Computed values

We ran r²SCAN+rVV10 on wurtzite ZnO with Mn on 25% of the cation sites (stress-free, one quasi-random Zn36Mn12O48 cell) (remark: an electronic state is unsure) and found that its mass density is 5.424 g/cm³.